Within HSE06 (partly with r2SCAN force constants) + T-matrix and Boltzmann transport, Mg on C's site in 4H-SiC (P63mc) (4H polytype, quasi-cubic (k) C site, charge +2, 2 unpaired electrons, Mg relaxed off the site, no free-carrier scattering, 1e20 defects/cm³) (remark: the same calculation in r2SCAN missed its lab check on dopants that give free carriers; leaves out scattering by the defect's spin or reorientation; from a small supercell, whose images affect the defect strongly) is found to have a ⟨τph-def⁻¹⟩ at 2 THz (mass difference only) of 0.014 ns⁻¹, a ⟨τph-def⁻¹⟩ at 3 THz (mass difference only) of 0.074 ns⁻¹, a ⟨τph-def⁻¹⟩ at 4 THz (mass difference only) of 0.25 ns⁻¹, a ⟨τph-def⁻¹⟩ at 6 THz (mass difference only) of 1.8 ns⁻¹, a ⟨τph-def⁻¹⟩ at 8 THz (mass difference only) of 8.9 ns⁻¹ and a ⟨τph-def⁻¹⟩ at 12 THz (mass difference only) of 8.1 ns⁻¹. The point defect P_N in AlN (1 × 10²⁰ cm⁻³ defects in the +1 charge state, 1 unpaired electron each, excluding scattering by free carriers) was studied in PBEsol (partly with r2SCAN force constants) + T-matrix and Boltzmann transport (remark: the same calculation in r2SCAN missed its lab check on dopants that give free carriers; leaves out scattering by the defect's spin or reorientation; sensitive to a small gap between the defect's levels), where its ⟨τph-def⁻¹⟩ at 2 THz (mass difference only) equals 0.054 ns⁻¹, its ⟨τph-def⁻¹⟩ at 3 THz (mass difference only) equals 0.30 ns⁻¹, its ⟨τph-def⁻¹⟩ at 4 THz (mass difference only) equals 1.1 ns⁻¹, its ⟨τph-def⁻¹⟩ at 6 THz (mass difference only) equals 9.8 ns⁻¹, its ⟨τph-def⁻¹⟩ at 8 THz (mass difference only) equals 17 ns⁻¹ and its ⟨τph-def⁻¹⟩ at 12 THz (mass difference only) equals 13 ns⁻¹. The point defect Ge_Zn in OZn (defects of charge +2 at 1 × 10²⁰ cm⁻³, no scattering by free electrons or holes) was studied in PBEsol (partly with r2SCAN force constants) + T-matrix and Boltzmann transport (remark: the same calculation in r2SCAN missed its lab check on dopants that give free carriers; the longest shear waves are probably too slow), where its ⟨τph-def⁻¹⟩ at 0.5 THz (mass difference only) equals 0.00016 ns⁻¹ and its ⟨τph-def⁻¹⟩ at 1 THz (mass difference only) equals 0.0025 ns⁻¹. Within PBEsol (partly with r2SCAN force constants) + T-matrix and Boltzmann transport, Au on Mg's site in MgO (Fm-3m) (charge +1, 2 unpaired electrons, no free-carrier scattering, 1e20 defects/cm³) (remark: the same calculation in r2SCAN missed its lab check on dopants that give free carriers; leaves out scattering by the defect's spin or reorientation) is found to have a ⟨τph-def⁻¹⟩ at 2 THz (mass difference only) of 14 ns⁻¹, a ⟨τph-def⁻¹⟩ at 3 THz (mass difference only) of 620 ns⁻¹, a ⟨τph-def⁻¹⟩ at 4 THz (mass difference only) of 150 ns⁻¹, a ⟨τph-def⁻¹⟩ at 6 THz (mass difference only) of 44 ns⁻¹, a ⟨τph-def⁻¹⟩ at 8 THz (mass difference only) of 25 ns⁻¹ and a ⟨τph-def⁻¹⟩ at 12 THz (mass difference only) of 20 ns⁻¹. Within PBEsol (partly with r2SCAN force constants) + T-matrix and Boltzmann transport, the point defect Na_Zn in GaInO₄Zn (No. 160) (modeled as ordered, q = -1 defects at 1E20/cm³, no phonon scattering by electrons or holes) (remark: the same calculation in r2SCAN missed its lab check on dopants that give free carriers; the change in the bonds probably reaches beyond the atoms calculated; the real, disordered material conducts heat much less well) is found to have a ⟨τph-def⁻¹⟩ at 0.5 THz (mass difference only) of 0.0023 ns⁻¹, a ⟨τph-def⁻¹⟩ at 1 THz (mass difference only) of 0.037 ns⁻¹, a ⟨τph-def⁻¹⟩ at 1.5 THz (mass difference only) of 0.19 ns⁻¹, a ⟨τph-def⁻¹⟩ at 2 THz (mass difference only) of 0.72 ns⁻¹, a ⟨τph-def⁻¹⟩ at 3 THz (mass difference only) of 9.1 ns⁻¹ and a ⟨τph-def⁻¹⟩ at 4 THz (mass difference only) of 21 ns⁻¹. Within r2SCAN + T-matrix and Boltzmann transport, the point defect Mg_Ga in β-Ga₂O₃ (octahedral Ga position, defect charge -1, N_defect = 1 x 10^20 cm^-3, carrier scattering of phonons omitted) (remark: this method missed its lab check on dopants that give free carriers) is found to have a ⟨τph-def⁻¹⟩ at 1.5 THz (mass difference only) of 0.16 ns⁻¹, a ⟨τph-def⁻¹⟩ at 2 THz (mass difference only) of 0.56 ns⁻¹, a ⟨τph-def⁻¹⟩ at 3 THz (mass difference only) of 2.3 ns⁻¹, a ⟨τph-def⁻¹⟩ at 4 THz (mass difference only) of 11 ns⁻¹ and a ⟨τph-def⁻¹⟩ at 6 THz (mass difference only) of 41 ns⁻¹. Within r2SCAN + T-matrix and Boltzmann transport, the point defect H_Si in Si (q = +1, H relaxed off-site to a vacancy–interstitial-like geometry, no electron–phonon scattering, defect density 1e20 cm⁻³) (remark: this method missed its lab check on dopants that give free carriers; rough, as an atom is too loosely held to be harmonic) is found to have a ⟨τph-def⁻¹⟩ at 1 THz (mass difference only) of 0.023 ns⁻¹, a ⟨τph-def⁻¹⟩ at 1.5 THz (mass difference only) of 0.12 ns⁻¹, a ⟨τph-def⁻¹⟩ at 2 THz (mass difference only) of 0.38 ns⁻¹, a ⟨τph-def⁻¹⟩ at 3 THz (mass difference only) of 2.2 ns⁻¹, a ⟨τph-def⁻¹⟩ at 4 THz (mass difference only) of 11 ns⁻¹ and a ⟨τph-def⁻¹⟩ at 6 THz (mass difference only) of 55 ns⁻¹. The point defect S_Ge in Ge (1 × 10²⁰ cm⁻³ defects in the +1 charge state, 1 unpaired electron each, excluding scattering by free carriers) was studied in PBEsol (partly with r2SCAN force constants) + T-matrix and Boltzmann transport (remark: the same calculation in r2SCAN missed its lab check on dopants that give free carriers; leaves out scattering by the defect's spin or reorientation; from a small supercell, whose images affect the defect strongly; the host's gap nearly or wholly closes in this functional; sensitive to a small gap between the defect's levels), where its ⟨τph-def⁻¹⟩ at 0.5 THz (mass difference only) equals 0.0043 ns⁻¹, its ⟨τph-def⁻¹⟩ at 1 THz (mass difference only) equals 0.074 ns⁻¹, its ⟨τph-def⁻¹⟩ at 1.5 THz (mass difference only) equals 0.54 ns⁻¹, its ⟨τph-def⁻¹⟩ at 2 THz (mass difference only) equals 3.6 ns⁻¹, its ⟨τph-def⁻¹⟩ at 3 THz (mass difference only) equals 16 ns⁻¹ and its ⟨τph-def⁻¹⟩ at 4 THz (mass difference only) equals 3.3 ns⁻¹. The point defect Sc_C in diamond (C) (defects of charge -1 at 1 × 10²⁰ cm⁻³, no scattering by free electrons or holes) was studied in HSE06 (partly with r2SCAN force constants) + T-matrix and Boltzmann transport (remark: the same calculation in r2SCAN missed its lab check on dopants that give free carriers; from a small supercell, whose images affect the defect strongly), where its ⟨τph-def⁻¹⟩ at 4 THz (mass difference only) equals 0.36 ns⁻¹, its ⟨τph-def⁻¹⟩ at 6 THz (mass difference only) equals 2.4 ns⁻¹, its ⟨τph-def⁻¹⟩ at 8 THz (mass difference only) equals 12 ns⁻¹, its ⟨τph-def⁻¹⟩ at 12 THz (mass difference only) equals 240 ns⁻¹, its ⟨τph-def⁻¹⟩ at 16 THz (mass difference only) equals 120 ns⁻¹ and its ⟨τph-def⁻¹⟩ at 24 THz (mass difference only) equals 71 ns⁻¹. The point defect C_B in c-BP (defects of charge +1 at 1 × 10²⁰ cm⁻³, no scattering by free electrons or holes) was studied in r2SCAN + T-matrix and Boltzmann transport (remark: this method missed its lab check on dopants that give free carriers), where its ⟨τph-def⁻¹⟩ at 1.5 THz (mass difference only) equals 5.1e-05 ns⁻¹, its ⟨τph-def⁻¹⟩ at 2 THz (mass difference only) equals 0.00016 ns⁻¹, its ⟨τph-def⁻¹⟩ at 3 THz (mass difference only) equals 0.00087 ns⁻¹, its ⟨τph-def⁻¹⟩ at 4 THz (mass difference only) equals 0.0030 ns⁻¹, its ⟨τph-def⁻¹⟩ at 6 THz (mass difference only) equals 0.022 ns⁻¹ and its ⟨τph-def⁻¹⟩ at 8 THz (mass difference only) equals 0.097 ns⁻¹.